First-principles data

ordered Mg<sub>0.5</sub>Zn<sub>0.5</sub>O (No. 160), +1.5% (0001) biaxial strain, out-of-plane dimension fixed; PET-MAD-S 1.6 (machine-learned potential); lowest zone-center optical phonon frequency (negative if imaginary): 126.4 cm-1